Calculated properties

Calculations on HfGeSiO6 (P2) with PBE yield an average Hf-site bond length (4 nearest neighbors) of 1.939 Å.
With PBE, we obtain for HfAu2S3 (Cc) an average Hf-site bond length (4 nearest neighbors) of 2.430 Å.
Calculations on HfSi5N8 (Pm) with r2SCAN yield an average Hf-site bond length (4 nearest neighbors) of 1.970 Å.
With PBEsol, we obtain for HfSiN2O (Cm) an average Hf-site bond length (4 nearest neighbors) of 2.053 Å.